DFT results

B3LYP-D4/C-PCM with 12 explicit outer waters run on aqueous [Au(NO3)(OH)(H2O)2]⁺, square planar, singlet, ligand bound by 1 O; ligand, in any protonation state: nitrate finished: average distance between Au and the ligand's coordinating O = 2.020 angstrom, Au–O(H) bond length (avg.) = 1.965 angstrom, average Au–OH₂ bond length = 2.016 angstrom, total number of HBs donated to the outer solvating waters = 4, number of H-bonds accepted by the solute from the outer waters = 2